Simulation summary

Compound & System & Functional & Remark & Mean length of the stretching bonds [Å] \\
\hline
Si(001)-2×1 with adsorbed H on all spectator sites & band of the antisymmetric B-H stretch of BH2 bonded to Ge and Si (one mode per cell) at the reacting site after the step B2H6(g) → BH3* + BH3(g) (at the two atoms of one dimer (bare Si and bare Ge)), 2.4 nm² supercell & rev-vdW-DF2 & the product may have lower forms & 1.203 \\
OH-terminated α-cristobalite SiO2(101) with 4.9 single Si-OH groups per nm² & band of the symmetric Mo-Cl stretch of Cl bonded to Mo (one mode per cell) at the reacting site before the step O-MoCl4* + H2O + H2O → O-MoCl3(OH)* + HCl + H2O (earlier: MoCl5 binds at O-H and loses Cl as HCl), 1.6 nm² supercell & PBEsol & - & 2.241 \\